{"formula": "elementary step CHCHCHC* + * → CCHCHC* + H* on Pt(111)", "xc": "optB88-vdW//rev-vdW-DF2", "remark": "the same calculation in rev-vdW-DF2 missed its lab check", "activation energy (E_a) relative to the adsorbed reactant state [eV]": 0.71}
{"formula": "HfO2", "sg": "Pca21", "case": "Zr on Hf's site next to interstitial O, charge -1, spin 1/2, about C1 symmetry, nucleus: O with 1 O at 2.00 Å, 2 Hf at 2.06 to 2.07 Å and 1 Zr at 2.32 Å, part of the defect, 2.0 Å from the atom with the most spin", "xc": "DD-PBE0 on HSE06 geometries", "remark": "this charge is never the stable one; the electron may be partly the host's own", "¹⁷O A_iso [MHz]": -85.1, "A_dip(¹⁷O) (A∥ = A_iso + 2A_dip) [MHz]": -60.5, "¹⁷O quadrupole coupling constant [MHz]": -6.34, "atomic spin population (Voronoi partitioning) [electrons]": 0.368}
{"formula": "reaction C6H6* → cyclo[CCHCHCHCHCH]* + H* on Si-terminated Mo5Si3(110)", "xc": "optB88-vdW//rev-vdW-DF2", "remark": "not checked against measurements", "ΔE_rxn (species adsorbed separately) [eV]": -0.43}
{"formula": "Rh", "sg": "No. 225", "case": "substitutional-interstitial Al-H pair (Al on the Rh site), cell with 108 lattice sites, defect–defect distance 3.30 Å, 3 bridging host atoms, H 6-fold coordinated to Rh", "xc": "RPBE on rescaled r²SCAN geometries", "remark": "not checked against measurements", "pair binding energy (positive when binding is favorable) [eV]": 0.049}
{"formula": "amorphous oxide of Ga and Zn in the atomic ratio 5:1", "case": "Ga atom (bonded to 5 O; 3.08 Å from the defect) at interstitial H (charge -1; as H on metal; nearest metals Zn at 1.7 Å, Ga at 1.7 Å, Zn at 2.8 Å, Ga at 3.1 Å and Ga at 3.1 Å)", "xc": "DFT (r2SCAN)", "remark": "not checked against measurements; a learned potential made the glass; usually not the lowest form at this charge; without the cell's charged background, about 0.2 eV higher per unit of positive charge; with the core hole its sign may differ", "Ga 1s BE shift (initial state only) vs. mean Ga BE of the defect-free film [eV]": 0.02, "initial-state gallium 1s core-electron binding energy minus that of the same atom without the defect [eV]": -0.06}
{"formula": "bare (110) surface of rutile SnO2", "case": "etch step PF3(g) → F (on 1 Sn) + PF2 (on 1 O and 1 Sn) (PF3 breaking its P-F bond), A_cell = 1.29 nm²", "xc": "transition-state theory on r²SCAN+rVV10", "remark": "not checked against measurements; sensitive to the slab's thickness", "log10 reaction rate (s⁻¹ per free site, from gas, 1 Torr, 600 °C)": 3.6, "log10 of the elementary-step rate constant in s⁻¹ from the adsorbed state at T = 25 °C": 6.8, "log10 of the elementary-step rate constant in s⁻¹ from the adsorbed state at T = 250 °C": 9.1, "log10 of the elementary-step rate constant in s⁻¹ from the adsorbed state at T = 600 °C": 10.4}
{"formula": "Si(100)-(2×1), with one H on each dimer atom", "case": "band of the C-C stretch of CH3 bonded to C (mixed with the rock of CH3 bonded to C; the 2nd highest in wavenumber of 3 such; one mode per cell) at the reacting site after the step Si-H* + Mo(NtBu)2(NMe2)2 → Si-Mo(NtBu)2(NMe2)* + HNMe2, 1.2 nm² cell", "xc": "DFT (PBEsol)", "remark": "the product may have lower forms", "mean bond length ⟨r⟩ of the stretching bonds [Å]": 1.532}
{"formula": "wurtzite AlN", "case": "Na_Al", "xc": "hybrid DFT (HSE06)", "remark": "a further charge may be stable", "highest stable defect charge state [e]": 1, "lowest stable charge state q [e]": -2}
{"formula": "gaseous Te(OH)(OiPr)", "case": "name: hydroxo(isopropoxo)tellurium", "xc": "binary-encounter-Bethe (BEB) theory on G0W0 levels//ωB97X-D3(BJ)", "remark": "not checked against measurements", "k_iz (Maxwellian, T_e = 2 eV) [m³/s]": 7.1e-16, "k_iz (Maxwellian, T_e = 3 eV) [m³/s]": 4.7e-15, "k_iz (Maxwellian, T_e = 5 eV) [m³/s]": 2.6e-14, "k_iz (Maxwellian, T_e = 10 eV) [m³/s]": 1.3e-13}
{"formula": "single Sn atom adsorbed on Ru(0001) with a monolayer of H in the fcc hollow sites", "xc": "RPBE", "remark": "the same calculation in r2SCAN+rVV10 missed its lab check on barriers", "hopping diffusion barrier E_hop along the lowest-barrier direction [eV]": 0.634}
{"formula": "a-InGaZnO (In:Ga:Zn = 3:2:1)", "case": "O atom (bonded to 1 In, 2 Ga and 1 Zn at 1.98 to 2.15 Å), no defects, quench #6", "xc": "r²SCAN with semicore states", "remark": "such values missed their lab check; a learned potential made the glass", "¹⁷O QCC (C_Q) [MHz]": 2.11}
{"formula": "TiB2", "sg": "P6/mmm", "case": "Re migration by the vacancy mechanism, on Ti's site, paired with a vacancy of Ti", "xc": "optB86b-vdW on r²SCAN geometries", "remark": "not checked against measurements; activation energies built on it missed their lab check", "migration barrier within the (001) plane [eV]": 6.92, "upper limit on the migration energy for diffusion in all three dimensions [eV]": 8.96, "E_saddle,max (solute hops) − E_min (solute–vacancy pair) [eV]": 6.92}